Simulation summary

Within r2SCAN+rVV10, monoclinic SbNS [P21/c] is found to have a hole mass (along c) of 0.46 m_e, a hole mass (along b) of 0.56 m_e and a hole mass (normal to the bc plane) of 14 m_e. monoclinic Na3BP2 [P21/c] was studied in r2SCAN, where its hole mass (at 5° from c) equals 0.82 m_e, its hole mass (at 5° from the normal to the bc plane) equals 1.5 m_e and its hole mass (along b) equals 3.7 m_e. Within r2SCAN+rVV10, trigonal Rb2HfAs2S6 [P-3] is found to have a hole mass (in the ab plane) of 1.2 m_e and a hole mass (along c) of 15 m_e. Within r2SCAN, monoclinic TlAlF4 [C2/c] is found to have a hole mass (along c) of 1.9 m_e, a hole mass (along b) of 2.8 m_e and a hole mass (normal to the bc plane) of 46 m_e. Within r2SCAN+rVV10, trigonal Nb3Cl8 [P-3m1] is found to have a hole mass (in the ab plane) of 3.7 m_e and a hole mass (along c) of 20 m_e. trigonal K3HgZn2F9 [P-3m1] was studied in r2SCAN, where its hole mass (in the ab plane) equals 1.2 m_e and its hole mass (along c) equals 1.1 m_e. Within r2SCAN, disodium rhodizonate (NaC3O3) is found to have a hole mass (along a) of 2.0 m_e, a hole mass (along c) of 2.1 m_e and a hole mass (along b) of 2.3 m_e. Within r2SCAN, orthorhombic NaCuHfSe2S [Cmcm] is found to have a hole mass (along a) of 0.23 m_e, a hole mass (along c) of 1.1 m_e and a hole mass (along b) of 4.6 m_e. Within r2SCAN+U, triclinic ZnVSF5 [P-1] is found to have a hole mass (along [110]) of 5.2 m_e. monoclinic Sr4GeTeBr2 [P2/m] was studied in r2SCAN+rVV10, where its hole mass (along b) equals 0.26 m_e, its hole mass (at 2° from [101]) equals 6.0 m_e and its hole mass (along [10−1]) equals 30 m_e. Within r2SCAN, orthorhombic MgVO(AsO4) [P212121] is found to have a hole mass (along a) of 14 m_e. Within r2SCAN+rVV10, monoclinic C8H20Cl4N2Pb [P21/c] is found to have a hole mass (along c) of 0.47 m_e and a hole mass (along b) of 0.47 m_e. CoTeO3 [Pnma] was studied in r2SCAN+U, where its hole mass (along a) equals 1.4 m_e, its hole mass (along b) equals 3.0 m_e and its hole mass (along c) equals 3.9 m_e. Within r2SCAN+rVV10, orthorhombic C8H20BNaO4 [P21212] is found to have a hole mass (along a) of 12 m_e and a hole mass (along c) of 37 m_e. Within r2SCAN+U, hulsite (Fe3O2(BO3)) is found to have a hole mass (along a) of 2.9 m_e. monoclinic RbNaPuO3 [P21/m] was studied in r2SCAN, where its hole mass (at 22° from [10−1]) equals 29 m_e.